DFT results

[r2SCAN] Ta4NbV3C8 (Pmm2), germanium substituting for carbon (Ge_C) (site 4 of 6), sublattice concentration 1/16: substitution energy = 4.2 eV
[WC] ScAgV2O7 (C2), Mo substituting for V, 1 in 6 (remark: doubtful: it includes the strain energy of another functional's geometry): substitution energy = 2.6 eV
[PET-OMat-S (machine-learned potential)] CoNi5 (Cmmm), gold substituting for nickel (Au_Ni) (site 2 of 3), sublattice concentration 1/30: substitution energy = 0.6 eV
[r2SCAN] B5N2P2As (I-4m2, #119), Zn incorporated on the B sublattice (next to 2 N), 1 out of 25: substitution energy = 0.4 eV
[r2SCAN+SOC] Cd2Hg3Se3Te2 (Cm), phosphorus substituting for selenium (P_Se) (site 3 of 3), sublattice concentration 1/9 (remark: doubtful: it includes the strain energy of another functional's geometry): substitution energy = 1.2 eV
[HSE06] Yb3Si5 (P31m), zinc substituting for silicon (Zn_Si) (3-fold site), sublattice concentration 1/15 (remark: doubtful: it includes the strain energy of another functional's geometry): substitution energy = 0.9 eV
[HSE06] V3RhAu (I4mm), cobalt substituting for rhodium (Co_Rh), sublattice concentration 1/5: substitution energy = 1.7 eV
[r2SCAN] Au2InSn3 (P-6m2), Zn substituting for Sn (site 4 of 4), 1 in 18 (remark: doubtful): substitution energy = 0.3 eV
[r2SCAN+SOC] chalcopyrite cadmium tin arsenide, tellurium substituting for arsenic (Te_As), sublattice concentration 1/20 (remark: doubtful: it includes the strain energy of another functional's geometry): substitution energy = 0.2 eV
[HSE06] BaCaGe (Pnma), Mg substituting for Ca, 1 in 8 (remark: doubtful: it includes the strain energy of another functional's geometry): substitution energy = 0.4 eV
[HSE06] YCuSnS3 (Ama2), magnesium substituting for copper (Mg_Cu), sublattice concentration 1/6: substitution energy = 0.0 eV
[HSE06] Hg4SeTe3 (Pmn2_1), chlorine substituting for selenium (Cl_Se), sublattice concentration 1/4 (remark: doubtful): substitution energy = 0.2 eV
[r2SCAN+D3(BJ)-ATM] chalcopyrite ZnGeSb2 (I-42d), Sn substituting for Sb, 1 in 16: substitution energy = 0.5 eV
[r2SCAN+rVV10] Ti2NbMo3 (C2), Cr substituting for Mo (next to 6 Mo, 4 Nb and 4 Ti), 1 in 12: substitution energy = 0.8 eV
[PET-MAD-S 1.6 (machine-learned potential)] tetragonal yttrium dicarbide (I4/mmm), chlorine substituting for carbon (Cl_C), sublattice concentration 1/16: substitution energy = 1.2 eV
[MACE-MPA-0 (machine-learned potential)] MoSi2C3 (P6_3mc), phosphorus substituting for carbon (P_C) (next to 3 Mo and 1 Si), sublattice concentration 1/24: substitution energy = 0.0 eV